α-cristobalite SiO2(101) surface with 4.9 single silanol groups per nm², band of the antisymmetric N-C stretch of CH3 bonded to N (mixed with the rock of CH3 bonded to N; the lower in wavenumber of 2 such; one mode per cell) at the reacting site after the step O-HfCl3* + Me2NNH2 → O-HfCl2(NHNMe2)* + HCl (earlier: HfCl4 binds at O-H and loses Cl as HCl), supercell cross-section 1.6 nm² / PBEsol (remark: not checked against measurements; the product may have lower forms; rough, from few k-points) / infrared intensity (per cell, summed over both in-plane directions): 3.2 km/mol
otherwise H-terminated Si(110), band of the Ge-H stretch of GeH bonded to Ge and two Si (one mode per cell) at the reacting site after the step SiH3CH3(g) → SiH2CH3* + H* (at two bonded surface atoms (bare Ge and bare Ge)), supercell cross-section 1.3 nm² / PBEsol (remark: not checked against measurements; the product may have lower forms; rough, from few k-points) / infrared intensity (per cell, summed over both in-plane directions): 130 km/mol